DFT results

Q: What does DFT-LDA give for CaIn2C2 (space group P2/m)?
A: The computed band gap is 0.0 eV.